First-principles data

* AgPdSc (space group No. 107), (100) face, 8.5 Å slab: PBEsol (remark: doubtful) N(E) within ~0.2 eV of EF 0.486 states/eV per atom
* Sn4Cu2Ni (space group No. 12): PBEsol N(E) within ~0.2 eV of EF 0.350 states/eV per atom